When sodium ferrate(VI) (Na2FeO4) (space group Cmcm, #63) (spins alternating (001) planes) is calculated with LDA+U, the magnetic moment is 0.00 μB/atom.

We ran revTPSS on YAu2Tl (space group Fm-3m, #225) (at 0.5 GPa) and found that its calculated band gap is 0.00 eV.

We ran PBE on In4As3N (space group P-43m) (on the lattice of In4P3N) (remark: doubtful) and found that its DOS within ~0.2 eV of E_F is 0.073 states/eV per atom.

When Co3Mn2S2 (space group R-3m, #166) (-1.5% biaxial strain in the (0001) plane) is calculated with PBEsol, the magnetic moment is 1.03 μB/atom.

When SnSi3C2Ge2 (space group Pm) (at 5 GPa) is calculated with GFN1-xTB (tight binding) (remark: doubtful: it relaxed to a cell whose proportions differ from the given one's by over 8%), the mean atomic volume is 15.2 Å3/atom.

We ran vdW-DF-C09 on Ga2InB3P6 (space group P3m1, #156) and found that its DOS within ~0.4 eV of E_F is 0.279 states/eV per atom.

When iridium monosilicide (IrSi) (space group F-43m, #216) (at 12 GPa) is calculated with PBE+SOC, the calculated band gap is 0.00 eV.

We ran r2SCAN on Ti2MoPtSi4 (space group Pm, #6) (+3% biaxial strain in the (001) plane, other dimensions held) (remark: doubtful) and found that its strain energy E_s is 29.12 meV/atom.